Simulation summary

* Sr2CdRhO6 in P21/c: r²SCAN calculated minimum direct band gap 0.79 eV